Q: What does PBEsol give for Li2InBS4 (No. 39)?
A: The calculated bandgap is 2.17 eV.

Task: estimate the TASK result for ZrMo2O8 (C2/m) (+1.6% uniaxial strain along [001], other dimensions held).
Answer: calculated bandgap 3.78 eV